Calculated properties

* Mn₂B (dimanganese boride) (I4/mcm), at a pressure of 8 GPa: DFT (PBEsol) theoretical band gap 0.0 eV [experiment: Mn2B (phase not stated) at ambient pressure: band gap = 0 eV (a metal, no gap)]
* NiWO₄ (nickel tungstate) (P2/c), +1% isotropic strain within the (010) plane: PBEsol+DMFT largest lasting moment of a d shell in the paramagnet 1.840 μB, largest instantaneous moment of a d shell 1.888 μB
* Hf₂CrSi₂ (C2/m): DFT (r2SCAN) (remark: doubtful: it includes the strain energy of another functional's geometry) formation energy -0.6 eV/atom
* HfZr2S2Te4 (Cm), +1.2% biaxial strain in the (001) plane: rev-vdW-DF2 volume 28 Å³/atom
* AuInGeSe2S2 (C2), -0.8% uniaxial strain along [100]: GLLB-SC hole mass (harmonic mean over directions) 0.338 m_e
* V₃B₄ (Immm), ε_[001] = +3%, uniaxial: DFT (r2SCAN) density of states within about 0.2 eV of the Fermi level 0.397 states/eV per atom, energy relative to the unstrained cell 14.05 meV/atom, uniaxial stress, positive in tension 17.31 GPa
* Ta₄ReWTiMn (Pmm2): hybrid DFT (HSE06) density of states within about 0.4 eV of the Fermi level 0.526 states/eV per atom
* Mg₂CdY₃Cu₃ (Amm2): r2SCAN+D3(BJ)-ATM volume 21 Å³/atom